the gas-phase protolysis SiH2Cl2 + HCl → SiHCl3 + H2 was studied in ωB97X-D3(BJ), where its entropy of the singlet transition state relative to the separated reactants at 298 K and 1 bar equals -131.9 J/(mol K) and its ZPE(TS) − ΣZPE(isolated reactants) for the singlet path equals 1.7 kJ mol⁻¹.
the gas-phase silylation MoO2(acac)2 + Si2H6 → MoO2(SiH3)(acac) + SiH3OC(CH3)(CHC(CH3)(O)) (acac: acetylacetonate) was studied in ωB97X-D3(BJ), where its entropy of the singlet transition state relative to the separated reactants at 298 K and 1 bar equals -193.7 J/(mol K) and its ZPE(TS) − ΣZPE(isolated reactants) for the singlet path equals 9.8 kJ mol⁻¹.
Within ωB97X-D3(BJ), the homogeneous gas reaction of RhCl3 with N2O yielding RhOCl3 and N2 by transfer of an oxygen atom (remark: a ground state's spin is unsure) is found to have an entropy of the singlet transition state relative to the separated reactants at 298 K and 1 bar of -131.3 J/(mol K) and a ZPE(TS) − ΣZPE(isolated reactants) for the singlet path of -5.6 kJ mol⁻¹.
Within ωB97X-D3(BJ), the abstraction ZrCl4(g) + CH3(g) → ZrCl3(g) + CH3Cl(g) is found to have an entropy of the doublet transition state relative to the separated reactants at 298 K and 1 bar of -116.0 J/(mol K) and a zero-point energy correction to the activation enthalpy from separated reactants (doublet pathway) of 13.2 kJ mol⁻¹.
Within ωB97X-D3(BJ), the gas-phase reaction Si(CH3)3(N(CH3)2) + Si(OCH3)(OSiH3)3 → Si(CH3)3(OCH3) + Si(OSiH3)3(N(CH3)2) (second reactant: a molecular model of a methoxy group; surface modeled: silica) is found to have an entropy of the singlet transition state relative to the separated reactants at 298 K and 1 bar of -290.5 J/(mol K) and a ZPE(TS) − ΣZPE(isolated reactants) for the singlet path of 17.4 kJ mol⁻¹.
Within ωB97X-D3(BJ), the gas-phase silylation reaction GeCl4 + Si2H6 → GeCl3SiH3 + SiH3Cl is found to have an entropy of the singlet transition state relative to the separated reactants at 298 K and 1 bar of -158.2 J/(mol K) and a ZPE(TS) − ΣZPE(isolated reactants) for the singlet path of 7.1 kJ mol⁻¹.
Within ωB97X-D3(BJ), the protonolysis reaction TaBr5(g) + CH3OH(g) → Ta(CH3O)Br4(g) + HBr(g) is found to have an entropy of the singlet transition state relative to the separated reactants at 298 K and 1 bar of -157.0 J/(mol K) and a ZPE(TS) − ΣZPE(isolated reactants) for the singlet path of -10.1 kJ mol⁻¹.
Within ωB97X-D3(BJ), the gas-phase abstraction NbF5 + SiCl3 → NbF4 + SiCl3F is found to have an entropy of the doublet transition state relative to the separated reactants at 298 K and 1 bar of -169.8 J/(mol K) and a zero-point energy correction to the activation enthalpy from separated reactants (doublet pathway) of 2.0 kJ mol⁻¹.
Within ωB97X-D3(BJ), the gas-phase protolysis Ru(EtCp)(dmpd) + CH3OH → Ru(CH3O)(EtCp) + Hdmpd (Hdmpd: 2,4-dimethyl-1,3-pentadiene, dmpd: 2,4-dimethylpentadienyl) is found to have an entropy of the singlet transition state relative to the separated reactants at 298 K and 1 bar of -176.2 J/(mol K) and a ZPE(TS) − ΣZPE(isolated reactants) for the singlet path of -8.8 kJ mol⁻¹.
the gas-phase oxidative addition Rh(acac)(CO) + N2H4 → Rh(acac)(NH2)2(CO) (acac: acetylacetonate) was studied in ωB97X-D3(BJ) (remark: spin-contaminated), where its entropy of the singlet transition state relative to the separated reactants at 298 K and 1 bar equals -168.6 J/(mol K) and its ZPE(TS) − ΣZPE(isolated reactants) for the singlet path equals -5.3 kJ mol⁻¹.
the gas-phase reaction Si(CH3)3(N(CH3)2) + Si(NH2)(OSiH3)3 → Si(CH3)3(NHSi(OSiH3)3) + HN(CH3)2 (second reactant: a molecular model of an amino group on oxide; surface modeled: silicon oxynitride) was studied in ωB97X-D3(BJ), where its entropy of the singlet transition state relative to the separated reactants at 298 K and 1 bar equals -229.7 J/(mol K) and its ZPE(TS) − ΣZPE(isolated reactants) for the singlet path equals 10.3 kJ mol⁻¹.
Within ωB97X-D3(BJ), the homogeneous gas reaction of WOCl4 with CO yielding WCl4 and CO2 by transfer of an oxygen atom is found to have a triplet-path activation entropy from the free reactants (298 K, 1 bar) of -109.1 J/(mol K) and a change in zero-point energy on going from the free reactants to the triplet transition state of -1.2 kJ mol⁻¹.
the gas-phase reaction Mo(CO)5 + SiF(OH)(OSiH3)2 → MoH(OSiF(OSiH3)2)(CO)5 (second reactant: a molecular model of a silanol beside a fluoride; surface modeled: silica) was studied in ωB97X-D3(BJ), where its entropy of the singlet transition state relative to the separated reactants at 298 K and 1 bar equals -200.7 J/(mol K) and its ZPE(TS) − ΣZPE(isolated reactants) for the singlet path equals -8.8 kJ mol⁻¹.
the gas-phase addition reaction of MoO2F2 with Si2H6 giving MoO(SiH3O)(SiH3)F2 was studied in ωB97X-D3(BJ), where its entropy of the singlet transition state relative to the separated reactants at 298 K and 1 bar equals -169.1 J/(mol K) and its ZPE(TS) − ΣZPE(isolated reactants) for the singlet path equals 8.9 kJ mol⁻¹.
Within ωB97X-D3(BJ), the gas-phase silylation reaction SiHCl3 + Si2H6 → SiH3SiCl3 + SiH4 is found to have an entropy of the singlet transition state relative to the separated reactants at 298 K and 1 bar of -170.7 J/(mol K) and a ZPE(TS) − ΣZPE(isolated reactants) for the singlet path of 8.9 kJ mol⁻¹.
Within ωB97X-D3(BJ), the vapor-phase conversion of TaI5 and SiH2Cl2 into TaHI4 and SiHCl2I by exchange of ligands is found to have an entropy of the singlet transition state relative to the separated reactants at 298 K and 1 bar of -184.8 J/(mol K) and a ZPE(TS) − ΣZPE(isolated reactants) for the singlet path of 2.8 kJ mol⁻¹.
the gas-phase reaction Hf(CH3)2Cp2 + SiF(OH)(OSiH3)2 → Hf(OSiF(OSiH3)2)(CH3)Cp2 + CH4 (second reactant: a molecular model of a silanol beside a fluoride; surface modeled: silica) was studied in ωB97X-D3(BJ), where its entropy of the singlet transition state relative to the separated reactants at 298 K and 1 bar equals -242.7 J/(mol K) and its ZPE(TS) − ΣZPE(isolated reactants) for the singlet path equals 6.2 kJ mol⁻¹.
Within ωB97X-D3(BJ), the gas-phase ligand exchange NbCl5 + SiH2I2 → NbCl4I + SiH2ClI is found to have an entropy of the singlet transition state relative to the separated reactants at 298 K and 1 bar of -179.7 J/(mol K) and a ZPE(TS) − ΣZPE(isolated reactants) for the singlet path of 3.0 kJ mol⁻¹.
Within ωB97X-D3(BJ), the formation of RhH(OH)Cl(CO) from RhCl(CO) and H2O by gas-phase oxidative addition is found to have a triplet-path activation entropy from the free reactants (298 K, 1 bar) of -111.2 J/(mol K) and a change in zero-point energy on going from the free reactants to the triplet transition state of -7.2 kJ mol⁻¹.
Within ωB97X-D3(BJ), the gas-phase reaction Ru(tmm)(CO)2 + Si(OH)(CH3)(OSiH3)2 → RuH(OSi(CH3)(OSiH3)2)(tmm)(CO)2 (second reactant: a molecular model of a silanol beside a methyl; surface modeled: a low-k organosilicate; tmm: trimethylenemethane) is found to have an entropy of the singlet transition state relative to the separated reactants at 298 K and 1 bar of -204.0 J/(mol K) and a ZPE(TS) − ΣZPE(isolated reactants) for the singlet path of -6.9 kJ mol⁻¹.
Within ωB97X-D3(BJ), the gas-phase reaction Ru(C2H5)Cp(CO)2 + cyclo[OSiH2OSiH2] → Ru(OSiH2OSiH2CH2CH3)Cp(CO)2 (second reactant: a molecular model of a siloxane ring of two Si; surface modeled: silica) is found to have an entropy of the singlet transition state relative to the separated reactants at 298 K and 1 bar of -175.7 J/(mol K) and a ZPE(TS) − ΣZPE(isolated reactants) for the singlet path of -3.5 kJ mol⁻¹.
Within ωB97X-D3(BJ), the gas-phase silylation reaction B(CH3)3 + SiH4 → CH3B(CH3)SiH3 + CH4 is found to have an entropy of the singlet transition state relative to the separated reactants at 298 K and 1 bar of -153.3 J/(mol K) and a ZPE(TS) − ΣZPE(isolated reactants) for the singlet path of 13.0 kJ mol⁻¹.
the protonolysis reaction Co(CH2CHCH2)(CO)3(g) + CH3OH(g) → Co(CH3O)(CO)3(g) + CH3CHCH2(g) was studied in ωB97X-D3(BJ), where its triplet-path activation entropy from the free reactants (298 K, 1 bar) equals -114.0 J/(mol K) and its change in zero-point energy on going from the free reactants to the triplet transition state equals -21.1 kJ mol⁻¹.
the gas-phase silylation Ti(N(CH3)2)2Cl2 + SiH4 → Ti(N(CH3)2)(SiH3)Cl2 + HN(CH3)2 was studied in ωB97X-D3(BJ), where its entropy of the singlet transition state relative to the separated reactants at 298 K and 1 bar equals -151.2 J/(mol K) and its ZPE(TS) − ΣZPE(isolated reactants) for the singlet path equals 1.7 kJ mol⁻¹.
Within ωB97X-D3(BJ), the gas-phase reaction Si(CH3)3(N(CH3)2) + Si(OCH3)(OSiH3)3 → Si(CH3)3(OSi(OSiH3)3) + N(CH3)3 (second reactant: a molecular model of a methoxy group; surface modeled: silica) is found to have an entropy of the singlet transition state relative to the separated reactants at 298 K and 1 bar of -244.6 J/(mol K) and a ZPE(TS) − ΣZPE(isolated reactants) for the singlet path of 5.3 kJ mol⁻¹.
Within ωB97X-D3(BJ), the gas-phase reaction RuO4 + HOSiH2OSiH2OH → RuO3(OSiH2OSiH2OH)(OH) (path: proton relay through the neighboring OH; second reactant: a molecular model of a pair of neighbouring silanols; surface modeled: silica) is found to have an entropy of the singlet transition state relative to the separated reactants at 298 K and 1 bar of -197.6 J/(mol K) and a ZPE(TS) − ΣZPE(isolated reactants) for the singlet path of -4.1 kJ mol⁻¹.
the gas-phase reaction HF + cyclo[OSiH2OSiH2] → HOSiH2OSiH2F (second reactant: a molecular model of a siloxane ring of two Si; surface modeled: silica) was studied in ωB97X-D3(BJ), where its entropy of the singlet transition state relative to the separated reactants at 298 K and 1 bar equals -129.0 J/(mol K) and its ZPE(TS) − ΣZPE(isolated reactants) for the singlet path equals 0.1 kJ mol⁻¹.
the gas-phase silylation ScBr3 + Si2H6 → Sc(SiH3)Br2 + SiH3Br was studied in ωB97X-D3(BJ), where its entropy of the singlet transition state relative to the separated reactants at 298 K and 1 bar equals -162.0 J/(mol K) and its ZPE(TS) − ΣZPE(isolated reactants) for the singlet path equals 4.2 kJ mol⁻¹.
the abstraction WO2Cl2(g) + H(g) → WO2Cl(g) + HCl(g) was studied in ωB97X-D3(BJ), where its entropy of the doublet transition state relative to the separated reactants at 298 K and 1 bar equals -86.7 J/(mol K) and its zero-point energy correction to the activation enthalpy from separated reactants (doublet pathway) equals 10.9 kJ mol⁻¹.
Within ωB97X-D3(BJ), the gas-phase reaction HN(CH3)2 + Si(OCH3)(OSiH3)3 → Si(OH)(OSiH3)3 + N(CH3)3 (second reactant: a molecular model of a methoxy group; surface modeled: silica) is found to have an entropy of the singlet transition state relative to the separated reactants at 298 K and 1 bar of -183.2 J/(mol K) and a ZPE(TS) − ΣZPE(isolated reactants) for the singlet path of 0.9 kJ mol⁻¹.
Within ωB97X-D3(BJ), the gas-phase insertion WH2Cp2 + SiCl2 → WH(SiHCl2)Cp2 is found to have an entropy of the singlet transition state relative to the separated reactants at 298 K and 1 bar of -172.0 J/(mol K) and a ZPE(TS) − ΣZPE(isolated reactants) for the singlet path of 4.1 kJ mol⁻¹.
the abstraction TiF4(g) + SiCl3(g) → TiF3(g) + SiCl3F(g) was studied in ωB97X-D3(BJ), where its entropy of the doublet transition state relative to the separated reactants at 298 K and 1 bar equals -151.8 J/(mol K) and its zero-point energy correction to the activation enthalpy from separated reactants (doublet pathway) equals 1.3 kJ mol⁻¹.